First-principles data

bare NiAl(110), surface Al atom (bonded to 6 Ni and 3 Al, and to F of the adsorbate; 0.2 Å above the adsorbate-free surface's top heavy atom) beside reacted ClF3 (split into Cl (on Al and Ni) and 3 × F (on Al)), coverage 1.08 per nm²
functional: r2SCAN ΔSCF on r2SCAN+rVV10 geometries
remark: its lab check passed, but had no case like this; other products may be lower
Al 2p3/2 BE shift from the substrate signal: 0.20 eV
initial-state component of the Al 2p3/2 binding energy shift with respect to the substrate line: 0.06 eV
ΔBE_final(Al 2p3/2) vs. substrate peak: 0.14 eV

amorphous Al$_2$O$_3$ with a surface OH density of 7.2 nm⁻², surface Al atom (bonded to 5 O, and to O of the adsorbate; 2.0 Å below the adsorbate-free surface's top heavy atom) beside intact adsorbed hexafluoroacetylacetone (enol), coverage 0.90 per nm²
functional: HSE06 ΔSCF on r2SCAN+rVV10 geometries
remark: its lab check passed, but had no case like this; one small patch, and a learned potential made the glass; the surface is metastable, as it has a lower form
Al 2p3/2 BE shift from the substrate signal: 0.77 eV

AlN(10-10), with one NH2 on each top Al and one H on each top N, surface Al atom (bonded to 4 N; 2.7 Å below the surface's top heavy atom; one of 6 alike)
functional: r2SCAN ΔSCF on r2SCAN+rVV10 geometries
remark: its lab check passed, but had no case like this
Al 2p3/2 BE shift from the substrate signal: 0.15 eV
initial-state component of the Al 2p3/2 binding energy shift with respect to the substrate line: -0.05 eV
ΔBE_final(Al 2p3/2) vs. substrate peak: 0.20 eV

bare RuAl(110), surface Al atom (bonded to 6 Ru and 3 Al, and to Ti of the adsorbate; 0.1 Å below the adsorbate-free surface's top heavy atom; one of 2 alike) beside reacted TiCl4 (split into Cl3Ti (on Al and Ru) and Cl (on Al and Ru)), coverage 1.00 per nm²
functional: r2SCAN ΔSCF on r2SCAN+rVV10 geometries
remark: its lab check passed, but had no case like this; other products may be lower
Al 2p3/2 BE shift from the substrate signal: 0.24 eV
initial-state component of the Al 2p3/2 binding energy shift with respect to the substrate line: 0.47 eV
ΔBE_final(Al 2p3/2) vs. substrate peak: -0.23 eV